tetragonal Mn2Fe5Co (space group I4mm, No. 107) / PET-OMat-S (machine-learned potential) / bulk modulus 159 GPa
monoclinic Au7Sb3 (space group C2/m, No. 12) / DFT (PBEsol) / bulk modulus 122 GPa
CaYSe2 (space group P4/mmm) / HISS / bulk modulus 70 GPa
Hf2TiRh3 (space group P4/mmm) / PET-MAD-S 1.6 (machine-learned potential) / bulk modulus 163 GPa
tetragonal BaAg2InSe4 (space group I-42m, No. 121) / DFT (PBEsol) / bulk modulus 47 GPa
monoclinic CdZn3Se2Te2 (space group Cm, No. 8) / DFT (PBEsol) / bulk modulus 53 GPa
tetragonal Mo5B2As (space group I4/mcm, No. 140) / DFT (r2SCAN) / bulk modulus 270 GPa
Zr2CrZn (space group P4/mmm) / PET-OMat-S (machine-learned potential) / bulk modulus 104 GPa
monoclinic BaCaAuO2Cl (space group P2/m, No. 10) / HISS / bulk modulus 50 GPa
orthorhombic Cs2HfBr2Cl3I (space group Fmm2, No. 42) / PET-OMat-S+D3(BJ) (machine-learned potential) / bulk modulus 11 GPa
hexagonal MgCu3Ga2 (space group P6_3/mmc, No. 194) / DFT (PBEsol) / bulk modulus 102 GPa
triclinic ZnCd3Hg2S6 (space group P1, No. 1) / Stillinger-Weber (force field) / bulk modulus 65 GPa
orthorhombic Nb3W6TaMo2 (space group Immm, No. 71) / PET-OMat-S (machine-learned potential) / bulk modulus 248 GPa
monoclinic Ba3Pd2Ge4 (space group C2/m, No. 12) / DFT (PBEsol) / bulk modulus 54 GPa
trigonal MgLaCu2Ga2 (space group P-3m1, No. 164) / MACE-MPA-0 (machine-learned potential) / bulk modulus 63 GPa
MgSn2As2 (space group R-3m) / MACE-MPA-0 (machine-learned potential) / bulk modulus 40 GPa
monoclinic In3GaTeS3 (space group Pm, No. 6) / DFT (PBEsol) / bulk modulus 35 GPa
tetragonal Pt4Pd5Ge4 (space group I4/m, No. 87) / PET-OMat-S (machine-learned potential) / bulk modulus 147 GPa
monoclinic Sr3Pd2Sn3 (space group C2/m, No. 12) / DFT (r2SCAN) / bulk modulus 43 GPa
Cs4Co2Se3SF2 (space group Cm) / DFT (PBEsol) / bulk modulus 51 GPa
rhombohedral Ba2SrNb2O8 (space group R-3m, No. 166) / SevenNet-l3i5+D3(BJ) (machine-learned potential) / bulk modulus 73 GPa
cubic Hf3UN4 (space group Pm-3m, No. 221) / DFT (r2SCAN) / bulk modulus 272 GPa
tetragonal Co4Pt5Ni (space group P4/mmm, No. 123) / EAM (force field) / bulk modulus 231 GPa
rhombohedral GaAl2B2As5 (space group R3m, No. 160) / PET-OMat-S+D3(BJ) (machine-learned potential) / bulk modulus 87 GPa
Sr2MgPd4Sb3 (space group P-4m2) / HISS (remark: doubtful: the cell is unstable against strain in DFT) / bulk modulus 80 GPa
tetragonal Zr2MoSi2 (space group P4/mbm, No. 127) / DFT (r2SCAN) / bulk modulus 172 GPa
tetragonal scheelite BiVO4 / MACE-MPA-0+D3(BJ) (machine-learned potential) / bulk modulus 136 GPa; vs experiment: BiVO4 (C2/c): bulk modulus 150 GPa
MgCd2Zn3O6 (space group P31m) / SevenNet-0 (machine-learned potential) / bulk modulus 114 GPa
hexagonal Sr2Zn2GeSn (space group P-6m2, No. 187) / DFT (PBEsol) / bulk modulus 46 GPa
AlSiCN (space group P3m1) / DFT (PBEsol) / bulk modulus 210 GPa
HfZr3Co4Zn2 (space group C2) / PET-OMat-S (machine-learned potential) / bulk modulus 140 GPa
tetragonal Sc2Co2GeSi (space group P4mm, No. 99) / DFT (r2SCAN) / bulk modulus 124 GPa